DFT results

crystal  system  functional  remark  result
V_Si near the interface of HfO₂ over SiO₂ on Si(110)  0.6 Å into the Si from interface 4, the lower (110) face of Si against SiO2, at a site bonded to 1 O + 3 Si, Fermi level at the VBM of Si, against Si  HSE06  one site in one model; includes a wider rearrangement of the stack; not converged with the cell's size; not checked against measurements  formation energy (charge +2) 2.69 eV; formation energy (charge +1) 3.01 eV
interstitial H near the interface of SiO2 on relaxed Si0.5Ge0.5(001)  8.6 Å into the Si0.5Ge0.5 from interface 1, bonded to 2 Si at charge +1, bonded to 1 Si at charge -1, Fermi level at the VBM of Si0.5Ge0.5, against H2 molecules  r2SCAN  one site in one model; not checked against measurements  formation energy (charge +1) 1.26 eV; formation energy (charge 0) 1.65 eV; formation energy (charge -1) 1.62 eV
Ge vacancy near the Al₂O₃/Ge(001) interface  4.7 Å inside the Ge at interface 1, the upper (001) face against Al₂O₃, a site bonded to 4 Ge, Fermi level at Ge VBM, with Ge as reservoir  r2SCAN  one site in one model; not converged with the cell's size; not checked against measurements  formation energy (charge 0) 2.58 eV; formation energy (charge -1) 2.48 eV; formation energy (charge -2) 2.22 eV; formation energy (charge -3) 2.63 eV
EtCp-covered Rh(211) surface (2.2 ligands/nm²) with one H adatom added  surface cell area 1.78 nm²  optB88-vdW//rev-vdW-DF2  the same calculation in rev-vdW-DF2 missed its lab check on clean surfaces; the search may have missed a lower arrangement of the layer  formation energy (against H2(g)) -0.44 eV
Ta(CO)₂ adsorbate on an ε-TaN(101̄1) slab with N termination  -  rev-vdW-DF2  this method missed its lab check  formation energy (against Ta(s), CH4(g), H2O(g) and H2(g)) 1.26 eV
Cp adsorbed on Si-terminated TaSi2(10-12) precovered with 15.7 Si per nm²  1.53 nm² cell  r2SCAN+rVV10//rev-vdW-DF2  the same calculation in rev-vdW-DF2 missed its lab check on clean surfaces; the layer has a lower arrangement that the search missed; the layer is metastable  formation energy (against CH4(g) and H2(g)) 5.13 eV; change in adsorption energy from the clean surface (positive if weaker) -0.68 eV
Ni(NO) surface species on a NiAl(100) slab with aluminum termination  -  RPBE//rev-vdW-DF2  the same calculation in rev-vdW-DF2 missed its lab check; some starts fell apart, so it may be short-lived  formation energy (against Ni(s), NH3(g), H2O(g) and H2(g)) 1.43 eV
O vacancy close to the Ge(001)/GeO₂ interface  d = 2.7 Å into a-GeO₂ from interface 1, 2 Ge nearest neighbors, E_F − E_V(Ge) = 0, O₂-molecule chemical potential  r2SCAN  one site in one model; not checked against measurements  formation energy (charge 0) 3.50 eV
interstitial Cl in amorphous In-Ga-Zn oxide (In:Ga:Zn = 1:2:1)  at a site where it rests at charge -1 as a chloride ion, with Cl bonded to In at 2.56 Å, In at 2.68 Å, Fermi level at the conduction band minimum, against ½Cl2  HISS  a learned potential made the glass; not checked against measurements; one site in one model  formation energy (charge -1) -1.71 eV
H-occupied O vacancy in amorphous In-Sn oxide with In:Sn = 9:1  site-averaged, Fermi level at the conduction band minimum (n-type limit), ½O₂ and ½H₂ references  r2SCAN  a learned potential made the glass; not checked against measurements; some of its traps are shallow in r2SCAN, and may ionise in a larger cell  formation energy (charge +1) 2.46 eV
H_i near the nitrided SiO₂/4H-SiC(112̄0) interface  2.1 Å into the amorphous SiO2 from interface 1, bonded to 1 N at charge +1, bonded to 1 Si at charge -1, Fermi level at the VBM of 4H-SiC, against H2 molecules  HSE06  one site in one model; its depth differs with its charge; not checked against measurements  formation energy (charge +1) -1.54 eV
near-interfacial nitrogen vacancy in the Si₃N₄/GaN(11̄00) system  in a-Si₃N₄, 1.3 Å from interface 2, site bonded to 3 Si, E_F at the GaN VBM, referenced to molecular N₂  r2SCAN  one site in one model; the defect moves or rebonds away from this site; not converged with the cell's size; not checked against measurements  formation energy (charge +3) -2.72 eV; formation energy (charge +2) -1.35 eV
HfBr2 adsorbed on Si-terminated HfSi(210) (axes b < c < a)  -  rev-vdW-DF2  this method missed its lab check  formation energy (against Hf(s), HBr(g) and H2(g)) -4.19 eV
CHC(O)CHC(CH)O adsorbed on Ir(100)  -  rev-vdW-DF2  this method missed its lab check  formation energy (against CH4(g), H2O(g) and H2(g)) 4.91 eV
N substituting for O near the interface of Al₂O₃ on GaN(0001)  1.1 Å into the amorphous Al2O3 from interface 1, the Ga face, (0001), of GaN against Al2O3, at a site bonded to 2 Al + 1 Ga, Fermi level at the VBM of GaN, against N2 molecules and O2 molecules  HISS  one site in one model; includes a wider rearrangement of the stack; not converged with the cell's size; not checked against measurements  formation energy (charge +5) 3.74 eV; formation energy (charge +3) 3.12 eV
CH₃CH(CH₃)NCH on the Ni/Si-terminated NiSi(010) surface (b < a < c setting)  -  RPBE//rev-vdW-DF2  the same calculation in rev-vdW-DF2 missed its lab check  formation energy (against CH4(g), NH3(g) and H2(g)) 3.90 eV